formula & symmetry & system & method & remark & result \\
\hline
geikielite (magnesium titanate) & R-3, #148 & (11-20) facet, 10.1-Å-thick slab & DFT-PBEsol & - & electron affinity 3.94 eV \\
Ni2Cu3 & C2/m & - & MACE-MPA-0 (machine-learned potential) & - & volume 11.5 Å³ per atom \\
CaPbI4 & P2/m & - & DFT (LDA) & doubtful: it includes the strain energy of another functional's geometry & energy of mixing from PbI2 and CaI2 in the P-3m1 structure -0.180 meV/atom \\
Mn2ZnAl & P4/mmm & (110) surface, 3.8 Å film & DFT-PBEsol & - & mean distance to the nearest neighbour 2.563 Å; distance between the film's outermost nuclei 2.150 Å; shortest distance between two atoms 2.558 Å \\
Ga2Al2P3As & Cm & (010) surface, 7.8 Å film & RPBE & - & calculated smallest direct gap 1.935 eV \\
cubic aluminum arsenide & - & neutral arsenic-on-aluminum antisite defect, in the aluminum-rich limit, using a cell of 54 atoms & DFT-PBEsol & doubtful: it includes the strain energy of another functional's geometry & formation energy 3.03 eV \\
ordered YOBr$_{0.5}$Cl$_{0.5}$ & P4mm, #99 & - & DFT-PBE & - & volume 21.3 Å³ per atom \\
(11-20) ordered InP$_{0.8}$Sb$_{0.2}$ surface & R3m, #160 & 8.5-Å-thick slab & PET-OMAD-S+D3(BJ) (machine-learned potential) & - & surface energy 0.82 J/m² \\